Bi4PtTe3 (R3m) was studied in r2SCAN+rVV10, where its density equals 9.44 g/cm³, its energy above competing phases equals 172 meV/atom, its cohesive energy equals 3.08 eV/atom and its states at Fermi level equals 0.103 per eV per atom.
Within HSE06, CsKHgGe (Pnma) is found to have a calculated least direct gap of 0.41 eV.
Co2TaGa (Fm-3m) was studied in r2SCAN, where its largest atomic moment equals 1.16 μB, its magnetisation equals 0.45 T, its size of the spin polarisation at Fermi level equals 100 % and its lead of parallel spins over the best other order equals 130 meV per magnetic atom.
Within r2SCAN+rVV10, the (001) surface of Mg8GeSb (Pmmm) is found to have a surface energy of 0.71 J/m2.
Within r2SCAN+rVV10, TaOCl2 (C2/m) is found to have a volume of 19.9 Å³/atom.
In7Se2S7 (C2/m) was studied in r2SCAN+rVV10, from the optical spectrum, where its plasma energy of the free electrons equals 3.08 eV.
Within r2SCAN+rVV10, Mg3Sb4Si(BF4)4F18 (R3) is found to have a density of 3.63 g/cm³ and a cohesive energy of 4.73 eV/atom.
cubic ZnS was studied in an optimally tuned hybrid with spin-orbit coupling, where its calculated band gap equals 3.86 eV. Experimentally, it has a band gap of 3.68 eV (cubic, 298 K).
Y2ZnGaGeAsO2 (R3m) was studied in r2SCAN+rVV10, where its density equals 5.85 g/cm³, its energy above competing phases equals 65 meV/atom and its cohesive energy equals 5.19 eV/atom.
cubic K2Sn2O3 (carriers: holes) was studied in PBEsol, with the gap widened to HSE06's, where its electronic permittivity with the gap widened to HSE06's equals 4.6 and its static permittivity with the gap widened to HSE06's equals 9.8.
Cs3Nb3MoTe8 (P63/mmc) was studied in r2SCAN+rVV10, where its net moment equals 0.00 μB/atom.
Within r2SCAN+rVV10, ZrTeSe2 (Pnma) is found to have a net moment of 0.00 μB/atom.
Ag2CdGa12Te20 (R3) was studied in r2SCAN+rVV10, where its bulk modulus equals 27 GPa.
perovskite SrMoO3 (Pm-3m) was studied in r2SCAN, from the optical spectrum, where its plasma energy of the free electrons equals 3.36 eV.
Within r2SCAN, Ta3V3C (Fd-3m) is found to have an energy of formation of -0.35 eV/atom.
Within r2SCANh, CsZrTiNbO7 (P-1) is found to have a calculated band gap of 4.71 eV.
Within r2SCAN, TlLa2NbW2O12 (C2/c) (temperature: 300) is found to have a lattice thermal conductivity in r2SCAN at 300 K in the best direction of 1.08 W/(m K), a mean lattice thermal conductivity with one isotope of each element at 300 K by the Boltzmann equation in r2SCAN of 1.00 W/(m K), a share of the heat-carrying phonons' scattering that is by four-phonon collisions at 300 K by the Boltzmann equation in r2SCAN of 21.2 %, a free path beyond which half of the heat is carried at 300 K by the Boltzmann equation in r2SCAN of 1.7 nm, a lattice thermal conductivity along a at 300 K by the Boltzmann equation in r2SCAN of 1.07 W/(m K) and a lattice thermal conductivity along b at 300 K by the Boltzmann equation in r2SCAN of 1.04 W/(m K).
PtTe4 (R-3m) was studied in r2SCAN+rVV10, where its ratio of the second-greatest to the greatest of the three principal plasma energies equals 0.80, its share of sunlight that a flat surface absorbs equals 13 %, its transmittance of daylight through a film 10 nm thick equals 24 %, its plasmonic quality −ε1/ε2 at 532 nm equals 2.38, its reflectance at 532 nm equals 85 % and its contrast of the reflectance between polarisations at 532 nm equals 4 points.
Within r2SCAN, for the best-conducting or the mean polarisation, LiMoO3 (R3c) is found to have an energy of the lowest plasmon for the best-conducting or the mean polarisation of 2.23 eV.
Ru2WO6 (Pna21) was studied in r2SCAN+U, where its density equals 8.49 g/cm³.
Within r2SCANh, PbSiO3 (Pm-3m) is found to have a calculated least direct gap of 4.36 eV, a calculated band gap with spin-orbit coupling of 2.95 eV, a density of 9.29 g/cm³ and an energy above competing phases of 421 meV/atom. Experiment gives PbSiO3 (monoclinic, P2/c) a density of 6.49 g/cm³ (293 K).
Within Boltzmann equation in r2SCAN, Cs2HgCd2Te3S (C2) (temperature: 300) is found to have a mean lattice thermal conductivity in r2SCAN at 300 K of 0.28 W/(m K), a lattice thermal conductivity in its worst direction at 300 K by the Boltzmann equation in r2SCAN of 0.21 W/(m K), a ratio of the best direction's lattice thermal conductivity to the worst's at 300 K by the Boltzmann equation in r2SCAN of 1.68, a mean width of the phonons, as a share of their frequency, at 300 K by the Boltzmann equation in r2SCAN of 7.06 % and a share of the lattice thermal conductivity that is tunnelling between modes at 300 K by the Boltzmann equation in r2SCAN of 41.06 %.
Within r2SCAN+rVV10, a Fe2RuTe3Se3(011) slab (Pmn21) (non-spin-polarized) (remark: may be polar) is found to have a surface energy of 1.28 J/m2.
Within r2SCAN+U, Bi2CrRhO6 (R3) is found to have a volume of 12.2 Å³/atom.